Simulation summary

formula, space group, system, theory, substitution energy [eV]
Rb2VCl5Br, I4mm, "In dopant on a vanadium site, 1/4 substitution", MACE-MPA-0 (machine-learned potential), 0.9
ZrNbO4F, P2221, "La dopant on a Zr site, 1/4 substitution", MACE-MPA-0 (machine-learned potential), 0.3